Simulation summary

manganese orthosilicate olivine
functional: BEEF-vdW
bulk modulus: 109 GPa
experiment: bulk modulus = 128 GPa (olivine, single crystal, 298 K, adiabatic)